Au2EuGe2 (I4/mmm) by r²SCAN -> atomic volume 20.8 A^3/atom
α-protactinium by r²SCAN -> magnetic moment 0.00 μB/atom
Ga3Ni12Hf (P4/mmm) by r²SCAN -> atomic volume 11.5 A^3/atom
RbSb (C2/m) by r2SCAN+rVV10 -> ρ 3.59 g/cm³, formation energy ΔEcp relative to the most competing phases 116 meV/atom, atomisation energy per atom 2.27 eV per atom, D(EF) 0.37 per eV per atom; vs lab value: RbSb (phase not stated): density = 4.08 g/cm³ (X-ray)
MgFeVO5 (C2/c) by r²SCAN -> atomic volume 12.1 A^3/atom
EuPdGa2 (Cmcm) by r²SCAN -> ρ 8.14 g/cm³, formation energy ΔEcp relative to the most competing phases 35 meV/atom, atomisation energy per atom 3.70 eV per atom, D(EF) 0.75 per eV per atom
Ag2GeTe3 (Cc) by HSE06 -> calculated electronic band gap 0.49 eV; vs lab value: Ag2GeTe3 (phase not stated): band gap = 0.25 eV (thermal gap, transport)
MnCoBa2O6 (C2/m) by r2SCAN+U -> ρ 5.94 g/cm³, formation energy ΔEcp relative to the most competing phases 4 meV/atom